First-principles data

| compound | space group | theory | result |
|---|---|---|---|
| Na2CaOsO6 | P21/c | HSE06 | calculated E_g 2.22 eV |
| Y2NiCuC | P4/mmm | r²SCAN | average interband dielectric loss factor ε″ over the 800–2500 nm band 21 |
| KAu4In2 | I4/mcm | r²SCAN | In quadrupolar coupling magnitude 233 MHz; highest nuclear quadrupole resonance frequency of indium 37.5 MHz |
| GdMo16O44 | P1 | r²SCAN+U | saturation magnetic polarisation J_s 0.098 T |
| LaMnN2 | P1 | r²SCAN | average net Bader charge per La atom 1.85 e; average net Bader charge per Mn atom 1.30 e; average net Bader charge per N atom -1.57 e |
| ScCu2Zn5 | Immm | r²SCAN | C11 91.6 GPa; C12 102 GPa; C13 68.6 GPa; C22 147 GPa; C23 88.9 GPa; C33 177 GPa |
| Sr3Pd3Al8 | Immm | r²SCAN | DOS(E_F) 0.28 per eV per atom |
| Be2(AsO4)(OH)·2H2O | P21/c | r²SCAN+rVV10 | electron effective mass along a direction 4° from the reciprocal axis c* 0.56 m₀; effective mass of electrons at an angle of 4° to the crystallographic a axis 0.59 m₀; electron effective mass along [010] 0.60 m₀ |